DFT results

DFT-HSE06 run on CuCeSrS4 (P2_1/m, No. 11) finished: calculated band gap E_g = 0.00 eV
DFT-r2SCAN run on NiTiC (P-62m, No. 189) finished: calculated band gap E_g = 0.00 eV
DFT-HSE06 run on C6H6As2Cl4N2 (P-1, No. 2) finished: calculated band gap E_g = 3.78 eV
DFT-HSE06 run on Ca2BN2Br (R-3m, No. 166) finished: calculated band gap E_g = 4.17 eV
DFT-HSE06 run on C12H8Cl2N2 (P2_1/c, No. 14) finished: calculated band gap E_g = 2.98 eV
r2SCAN+rVV10 run on NbBaCsO4 (P2_1/m, No. 11) finished: calculated band gap E_g = 4.91 eV
DFT-r2SCAN run on In2Au2Mg (Pmmn, No. 59) finished: calculated band gap E_g = 0.00 eV
DFT-HSE06 run on Rb2PbGeO4 (Pmmn) finished: calculated band gap E_g = 4.46 eV